Calculated properties

| formula | space group | system | theory | result |
|---|---|---|---|---|
| TiNb5N6 | Cmmm, #65 | - | r²SCAN | density 7.821 g/cm^3; average nearest-neighbor distance 2.160 Å; a-axis lattice constant 4.365 Å; b lattice parameter 13.19 Å; unit-cell edge length c 4.400 Å; average distance from the Ti site to its 6 nearest neighbors 2.158 Å |
| Si3C5 | P-43m, #215 | (001) in-plane biaxial strain of -0.75% | PBE | density 3.265 g/cm^3; average nearest-neighbor distance 1.739 Å; minimum first-shell coordination distance d_min of C 1.661 Å; d_max from C to its first coordination shell 1.870 Å; strain perpendicular to the (001) plane 0.426 % |
| CoCu2 | C2/m | - | PBE | density 8.807 g/cm^3; average nearest-neighbor distance 2.462 Å; a-axis lattice constant 8.198 Å; b lattice parameter 3.571 Å; unit-cell edge length c 5.114 Å; conventional unit cell angle β 110.4 degrees |
| In5GaN6 | P31m | - | r²SCAN | density 6.805 g/cm^3; average nearest-neighbor distance 2.070 Å; a-axis lattice constant 6.038 Å; unit-cell edge length c 5.626 Å; average distance from the Ga site to its 4 nearest neighbors 1.968 Å |